{"formula": "Nb3Hf2VGeSi2", "sg": "Amm2", "xc": "optPBE-vdW", "remark": "doubtful: it includes the strain energy of another functional's geometry", "E_f [eV/atom]": -0.44}
{"formula": "KInTe2", "sg": "I4/mcm", "case": "(100) surface, 4.3 Å film", "xc": "PBEsol+D3", "ionization potential [eV]": 5.35}
{"formula": "Ba2LaFeO6", "sg": "Fm-3m, No. 225", "xc": "MACE-MPA-0 (machine-learned potential)", "remark": "not the ground state", "polycrystalline longitudinal sound velocity [km/s]": 5.171, "isotropic aggregate VS [km/s]": 2.693, "Debye temperature ΘD from the average sound velocity [K]": 361.4}
{"formula": "Sc5Si2Te2 (110) surface", "sg": "Cmce, No. 64", "case": "12.9 Å thick", "xc": "PET-OMat-S (machine-learned potential)", "E_surf [J m⁻²]": 1.19}
{"formula": "Ba2MgBi2", "sg": "Cmc21", "case": "(100) surface, 5.0 Å film", "xc": "HSE06 hybrid DFT", "computed minimum vertical band gap [eV]": 1.383}
{"formula": "RbK5P2", "sg": "P3m1", "xc": "OFR2", "remark": "doubtful: it includes the strain energy of another functional's geometry", "E_f [eV/atom]": -0.27}
{"formula": "SrPdNiZn (11-20) surface", "sg": "R3m, No. 160", "case": "6.4 Å thick", "xc": "r2SCAN meta-GGA", "average DOS within approximately ±0.2 eV of the Fermi level [states/eV per atom]": 0.629}
{"formula": "In4GaAs4Sb", "sg": "I-4m2", "case": "(100) surface, 8.6 Å film", "xc": "MACE-MPA-0 (machine-learned potential)", "E_surf [J m⁻²]": 0.44}